Simulation summary

The reaction Hf(NMe2)4 → HfC8H24N4(H)* (in which the surface's O-H bond parts, with what it took from the surface in brackets; Hf(NMe2)4 = tetrakis(dimethylamido)hafnium) at a full inhibitor layer of bis(dimethylamino)dimethylsilane (bound by SiMe2(NMe2)2 + H* → SiC4H12N* + C2H7N; 1.7 per nm²) on amorphous HfO<sub>2</sub> with 6.7 OH/nm² (supercell area 1.19 nm², p<sub>gas</sub> = 10 Pa) was studied in transition-state theory on ωB97M-V//r2SCAN+rVV10 (remark: not checked against measurements; one patch of a glass that a learned potential made; with estimated vibrations), where its log10 of the rate constant of the reaction from the adsorbed state in s⁻¹ (250 °C) equals 3.6. Within transition-state theory on optB88-vdW//r2SCAN+rVV10, the reaction [C2F3O2]* + MoCl5 → Cl* + [C2F3O2]MoCl4* at a full inhibitor layer of CF3COOH (bound by CF3COOH → C2O2F3* + ½ H2; 5.6 per nm²), less one molecule per cell, on bare (100) face of TiN (supercell area 1.78 nm², p<sub>gas</sub> = 10 Pa) (remark: not checked against measurements; from a constrained structure, not a true saddle; with estimated vibrations) is found to have a log10 of the rate constant of the reaction from the adsorbed state in s⁻¹ (400 °C) of -4.9. The reaction [C8H20NSi]* + HfCl4 → Cl* + [C8H20NSi]HfCl3* at a full inhibitor layer of butyl(dimethylamino)dimethylsilane (bound by SiMe2(nBu)(NMe2) → SiC8H20N* + ½ H2; 1.3 per nm²) on clean Cu(111) surface (supercell area 1.48 nm², p<sub>gas</sub> = 10 Pa) was studied in transition-state theory on rev-vdW-DF2//r2SCAN+rVV10 (remark: not checked against measurements; with estimated vibrations), where its log10 of the rate constant of the reaction from the adsorbed state in s⁻¹ (250 °C) equals 2.3. The reaction Ru(C6H6)(chd) → Ru(C6H6)* + chd (with further changes of bonds; Ru(C6H6)(chd) = (benzene)(1,3-cyclohexadiene)ruthenium) on amorphous SiO<sub>2</sub> with a methylated surface, used as a model of SiOCH, having 2.8 Si-CH<sub>3</sub> and 1.4 OH per square nanometer (supercell area 1.45 nm², p<sub>gas</sub> = 10 Pa) was studied in transition-state theory on optB88-vdW//r2SCAN+rVV10 (remark: r2SCAN+rVV10 missed its lab check on sticking probabilities; a lower path may exist; one patch of a glass that a learned potential made; other bonds change too; the slab may have a lower form; with estimated vibrations), where its log10 of the rate constant of the reaction from the adsorbed state in s⁻¹ (250 °C) equals -6.1. The reaction MoO2Cl2 → MoO2Cl* + Cl* at a full inhibitor layer of butanethiol (bound by BuSH + OH* → C4H9S* + H2O; 5.2 per nm²), less one molecule per cell, on amorphous InGaZnO<sub>4</sub> with 6.9 OH/nm² (supercell area 1.16 nm², p<sub>gas</sub> = 10 Pa) was studied in transition-state theory on optB88-vdW//r2SCAN+rVV10 (remark: not checked against measurements; from a constrained structure, not a true saddle; one patch of a glass that a learned potential made; the slab has a lower form; the top may be a constrained point on the way into the layer; with estimated vibrations), where its log10 of the rate constant of the reaction from the adsorbed state in s⁻¹ (400 °C) equals 12.8. The reaction C5H13O2Si* + H2O → C5H14O3Si + H* at a full inhibitor layer of trimethoxy(propyl)silane (bound by Si(nPr)(OMe)3 + H* → SiC5H13O2* + CH4O; 1.6 per nm²) on amorphous Ta<sub>2</sub>O<sub>5</sub> with 4.7 OH/nm² (supercell area 1.27 nm², p<sub>gas</sub> = 10 Pa) was studied in transition-state theory on optB88-vdW//r2SCAN+rVV10 (remark: r2SCAN+rVV10 missed its lab check on layers' densities and losses; one patch of a glass that a learned potential made; other bonds change too; the slab has a lower form; with estimated vibrations), where its log10 of the rate constant of the reaction from the adsorbed state in s⁻¹ (250 °C) equals -11.5. The reaction Ru(chd)(CO)3 → Ru(chd)(CO)2* + CO (Ru(chd)(CO)3 = tricarbonyl(1,3-cyclohexadiene)ruthenium) at a full inhibitor layer of acetylacetone (enol) (bound by Hacac + NH2* → C5H7O2* + NH3; 3.4 per nm²), less one molecule per cell, on non-crystalline Si<sub>3</sub>N<sub>4</sub> with 4.3 surface NH<sub>2</sub> and 4.3 surface NH per square nanometer (supercell area 1.16 nm², p<sub>gas</sub> = 10 Pa) was studied in transition-state theory on rev-vdW-DF2//r2SCAN+rVV10 (remark: not checked against measurements; a lower path may exist; from a constrained structure, not a true saddle; its edge-sharing tetrahedra may be unusually reactive; one patch of a glass that a learned potential made; the slab has a lower form; with estimated vibrations), where its log10 of the rate constant of the reaction from the adsorbed state in s⁻¹ (250 °C) equals -10.1. Within transition-state theory on optB88-vdW//r2SCAN+rVV10, the reaction O-[C5H13O2Si]* + MoCl5 → O-MoCl4* + [C5H13O2Si]Cl at a full inhibitor layer of trimethoxy(propyl)silane (bound by Si(nPr)(OMe)3 + H* → SiC5H13O2* + CH4O; 2.0 per nm²) on amorphous TiO2 with 4.1 OH per nm² (1.46 nm² cell, gas at 10 Pa) (remark: not checked against measurements; an unconfirmed saddle; one patch of a glass that a learned potential made; with estimated vibrations) is found to have a log10 of the rate constant of the reaction from the adsorbed state in s⁻¹ (400 °C) of -0.2. The reaction [C4H12NSi]* + Mo(PhEt)2 → [C4H12NSi]Mo(PhEt)* + PhEt (Mo(PhEt)2 = bis(ethylbenzene)molybdenum) at a full inhibitor layer of bis(dimethylamino)dimethylsilane (bound by SiMe2(NMe2)2 + H* → SiC4H12N* + C2H7N; 1.8 per nm²), less one molecule per cell, on amorphous Al<sub>2</sub>O<sub>3</sub> with 7.2 OH/nm² (supercell area 1.11 nm², p<sub>gas</sub> = 10 Pa) was studied in transition-state theory on rev-vdW-DF2//r2SCAN+rVV10 (remark: not checked against measurements; crowded by its periodic images; from a constrained structure, not a true saddle; one patch of a glass that a learned potential made; the slab has a lower form; with estimated vibrations), where its log10 of the rate constant of the reaction from the adsorbed state in s⁻¹ (250 °C) equals -16.3. Within transition-state theory on optB88-vdW//r2SCAN+rVV10, the reaction MoCp2H2 → MoH(C5H5)2* + H* (MoCp2H2 = bis(cyclopentadienyl)dihydridomolybdenum) at a full inhibitor layer of acetic acid (bound by AcOH → C2H3O2* + ½ H2; 7.4 per nm²), less one molecule per cell, on bare W(110) (1.48 nm² cell, gas at 10 Pa) (remark: not checked against measurements; from a constrained structure, not a true saddle; its electronic state is in doubt; the inhibitors move aside, over an unknown barrier; with estimated vibrations) is found to have a log10 of the rate constant of the reaction from the adsorbed state in s⁻¹ (250 °C) of -19.2. Within transition-state theory on HSE06-D3(BJ)//r2SCAN+rVV10, the reaction Si-H* + TiBr4 → Si-TiBr3* + HBr on H/Si(100)-(2×1) at one H per dimer atom (supercell area 1.18 nm², p<sub>gas</sub> = 10 Pa) (remark: r2SCAN+rVV10 missed its lab check on sticking probabilities; with estimated vibrations) is found to have a log10 of the rate constant of the reaction from the adsorbed state in s⁻¹ (250 °C) of -1.6. The reaction Ru(tmm)(CO)3 → Ru(tmm)(CO)2* + CO* (Ru(tmm)(CO)3 = tricarbonyl(trimethylenemethane)ruthenium) at a full inhibitor layer of methanethiol (bound by MeSH → CH3S* + ½ H2; 6.3 per nm²), less one molecule per cell, on clean Ru(0001) surface (supercell area 1.57 nm², p<sub>gas</sub> = 10 Pa) was studied in transition-state theory on optB88-vdW//r2SCAN+rVV10 (remark: not checked against measurements; from a constrained structure, not a true saddle; the inhibitors move aside, over an unknown barrier; the top may be a constrained point on the way into the layer; with estimated vibrations), where its log10 of the rate constant of the reaction from the adsorbed state in s⁻¹ (250 °C) equals -2.4. The reaction [C4H9O]* + Ru(tmm)(CO)3 → [C4H9O]Ru(tmm)(CO)2* + CO (Ru(tmm)(CO)3 = tricarbonyl(trimethylenemethane)ruthenium) at a full inhibitor layer of butanal (bound by butanal + H* → C4H9O*; 3.0 per nm²), less one molecule per cell, on monoclinic ZrO<sub>2</sub>(-111), hydroxylated (4.5 bridging OH per nm²) (supercell area 1.33 nm², p<sub>gas</sub> = 10 Pa) was studied in transition-state theory on HSE06-D3(BJ)//r2SCAN+rVV10 (remark: not checked against measurements; an unconfirmed saddle; with estimated vibrations), where its log10 of the rate constant of the reaction from the adsorbed state in s⁻¹ (250 °C) equals -7.4. Within transition-state theory on HSE06-D3(BJ)//r2SCAN+rVV10, the reaction O-H* + Ru(EtCp)2 → O-Ru(EtCp)* + EtCpH (Ru(EtCp)2 = bis(ethylcyclopentadienyl)ruthenium) at a full inhibitor layer of acetylacetone (enol) (bound by Hacac + OH* → C5H7O2* + H2O; 2.8 per nm²), less one molecule per cell, on wurtzite CoO(0001) with 5.7 bridging OH per nm² (a model of native cobalt oxide) (supercell area 1.40 nm², p<sub>gas</sub> = 10 Pa) (remark: not checked against measurements; an unconfirmed saddle; other bonds change too; with estimated vibrations) is found to have a log10 of the rate constant of the reaction from the adsorbed state in s⁻¹ (250 °C) of -18.3.